Simulation summary

1. Sn7InAg24 in Imm2, #44: r2SCAN meta-GGA bulk modulus 90 GPa
2. Ga4NiSm in Cmcm, #63: r2SCAN meta-GGA bulk modulus 95 GPa
3. ilmenite-type VCuO3 in R-3, #148: r2SCAN meta-GGA bulk modulus 168 GPa
4. CuBa2Tl2O6 in I4/mmm, #139: r2SCAN meta-GGA bulk modulus 82 GPa
5. Ni2SrAs2 in I4/mmm, #139: r2SCAN+rVV10 bulk modulus 62 GPa
6. NiTiMg in P4/nmm, #129: r2SCAN meta-GGA bulk modulus 81 GPa
7. ZnPdBa in P6_3/mmc, #194: r2SCAN meta-GGA bulk modulus 48 GPa
8. CoAl6Si2 in P-62m: r2SCAN meta-GGA bulk modulus 104 GPa
9. orthorhombic PtSi: r2SCAN+rVV10 bulk modulus 196 GPa
10. GaSc3O in Pm-3m, #221: r2SCAN+rVV10 bulk modulus 115 GPa
11. Al3ReTh2 in P6_3/mmc, #194: r2SCAN+rVV10 bulk modulus 115 GPa
12. Fe2Co2Ga in R-3m: r2SCAN meta-GGA bulk modulus 172 GPa
13. Ca2Si5N8 in Cc, #9: r2SCAN+rVV10 bulk modulus 177 GPa
14. Pt4Lu3 in R-3, #148: r2SCAN meta-GGA bulk modulus 135 GPa
15. Ag2CdGeTe4 in I-4: r2SCAN meta-GGA bulk modulus 43 GPa
16. HfBr in R-3m, #166: r2SCAN+rVV10 bulk modulus 46 GPa
17. In2GeTe in P-4m2, #115: r2SCAN+rVV10 bulk modulus 46 GPa
18. V3BO6 in Pnma, #62: r2SCAN+U bulk modulus 199 GPa
19. ZrPb2S4 in Pbam, #55: r2SCAN+rVV10 bulk modulus 44 GPa
20. Al3Zr2 in Fdd2, #43: r2SCAN meta-GGA bulk modulus 115 GPa
21. PdSc2 in Fd-3m, #227: r2SCAN meta-GGA bulk modulus 95 GPa
22. NiNdP2 in Pnma, #62: r2SCAN meta-GGA bulk modulus 105 GPa
23. Fe2ThSi2 in I4/mmm, #139: r2SCAN meta-GGA bulk modulus 126 GPa
24. MoIrSb4C6O6F26 in P1, #1: r2SCAN+rVV10 bulk modulus 15 GPa
25. ZrMnSb in P4/nmm: r2SCAN meta-GGA bulk modulus 102 GPa
26. ordered InAs0.75P0.25 in Pmm2, #25: r2SCAN meta-GGA bulk modulus 60 GPa
27. simonite (HgTlAs3S6): r2SCAN+rVV10 bulk modulus 21 GPa
28. PrVO4 in P21/c: r2SCAN meta-GGA bulk modulus 111 GPa
29. Nb15HgN16 in Fmm2, #42: r2SCAN meta-GGA bulk modulus 307 GPa
30. TiZr4Sr23O32 in Cmmm, #65: r2SCAN meta-GGA bulk modulus 94 GPa
31. LiTiIrAl in F-43m: r2SCAN meta-GGA bulk modulus 153 GPa
32. PbLi2SiO4 in I-42m, #121: r2SCAN meta-GGA bulk modulus 98 GPa